Ni4AlPSe4 (P4/n) by r²SCAN+rVV10 -> mean atomic volume 18.8 Å3/atom